Rb$_{5}$Te$_{3}$ (I4/m, #87) was studied in r2SCAN+rVV10, where its C11 equals 29.7 GPa, its C12 equals 11.3 GPa, its C13 equals 9.1 GPa, its C33 equals 28.0 GPa, its C44 equals 8.1 GPa and its C66 equals 12.4 GPa.